{"compound": "InBiSe2", "space_group": "R-3m", "system": "(10-10) surface, 11.0 Å film", "method": "PBEsol", "VBM depth below vacuum [eV]": 4.46}
{"compound": "Ba2YO3F(100)", "space_group": "P4/nmm", "system": "6.5 Å thick film", "method": "BLYP", "VBM depth below vacuum [eV]": 2.87}
{"compound": "MgSnCoF6", "space_group": "P312", "system": "(11-20) surface, 10.6 Å film", "method": "r²SCAN", "VBM depth below vacuum [eV]": 5.63}
{"compound": "KNaHg2Br6", "space_group": "R-3", "system": "(11-20) surface, 3.6 Å film", "method": "HSE12+SOC", "VBM depth below vacuum [eV]": 7.34}